Compound; Space group; Case; Method; Remark; Energy of substitution [eV]
monoclinic Be3ZnO3Se; Pm; Cu incorporated on the Zn sublattice (Cu_{Zn}), site fraction 1/4; MACE-MPA-0+D3(BJ) (machine-learned potential); -; 0.78
tetragonal zirconium(IV) oxide; P42/nmc; P incorporated on the O sublattice (P_{O}), site fraction 1/16; RPBE; doubtful: it includes the strain energy of another functional's geometry; 8.07
GaAlO3; R32; Ce substituting for Al, 1 in 8; GGA-PBEsol; -; 1.91
monoclinic SnSi2O6; C2; In incorporated on the Sn sublattice (In_{Sn}), site fraction 1/4; GGA-PBEsol; -; 2.42